atomic H adsorbed on Ir(111) precovered with 2.5 (MeCp) per nm² (supercell area of 1.61 nm²) was studied in rev-vdW-DF2, where its d_min(H–Ir), adsorbate H to surface Ir equals 1.60 Å.